Formula & Symmetry & System & Theory & Remark & Top optical phonon [cm⁻¹] \\
\hline
trigonal Ag2PbAsI & P3m1 & - & SCAN & without LO-TO splitting & 193 \\
orthorhombic ordered W0.5Mo0.5 & Cmmm & +1% biaxial strain in the (100) plane & PBE & without LO-TO splitting & 232 \\